DFT results

Formula	Symmetry	System	Functional	Remark	Result
CIn₂S	R3m	-	DFT-PBE	-	elastic constant C44 19.74 GPa
SiSn	Ama2	Al substituting for Si (3-fold site), 1 in 16	DFT-PBE	doubtful: it includes the strain energy of another functional's geometry	substitution energy -0.35 eV
Ta2W2Mo	Cm	(010) surface, 4.5 Å film	r2SCAN+rVV10	doubtful: it includes the strain energy of another functional's geometry	surface energy 3.36 J/m2
GeRh₂Si	Pmn2₁	-	PET-OMat-S (machine-learned potential)	without LO-TO splitting	highest zone-center phonon frequency 357 cm-1
HfIrSi₂ (100)	Pmn2₁	8.1 Å film	DFT-PBE	-	density of states within about 0.2 eV of the Fermi level 0.443 states/eV per atom
AlN₂Sc (110)	P4/mmm	8.7 Å film	DFT-HSE06	-	calculated band gap 2.46 eV
Se₄TiZr	P2/m	-	vdW-DF-cx	-	calculated band gap 0.00 eV
tuite (Ca₃O₈P₂)	-	-	DFT-PBE	doubtful	mean electron effective mass 1.45 m_e